Computed values

Calculations on the step N2H4* → NH2NH* + H* on DMBD-precovered Ru(0001) (1.3 DMBD/nm²) (1.59 nm² cell, dmbd: 2,3-dimethylbutadiene) with RPBE//rev-vdW-DF2 (remark: the clean surface's cell may differ in width) yield an ETS(covered) − ETS(clean), both relative to the gas phase of 0.31 eV.